Calculated properties

- antifluorite K2Te: GW (G0W0 from PBE) computed E_gap 3.94 eV
- Fe3CrSm2 in #194: GGA-PBE formation energy per atom 0.13 eV/atom